First-principles data

compound  space group  case  functional  remark  result
YScN2  P3m1  -  PW91  doubtful: it includes the strain energy of another functional's geometry  E_form -2.06 eV/atom
MgZnPI  P3m1  -0.8% (0001) biaxial strain  GGA-PBEsol  -  lowest q = 0 optical phonon frequency ν_opt (minus sign if imaginary) 58.33 1/cm
Fe2CoPd2Ni  Amm2  under uniaxial strain of +3% in the [010] direction  EAM (force field)  -  average volume per atom 12.7 Å^3/atom
Cs2TiWI6  P-3m1  -  GGA-PBE  -  electronic DOS in a window of about ±0.2 eV centered on the Fermi energy 0.457 states/eV per atom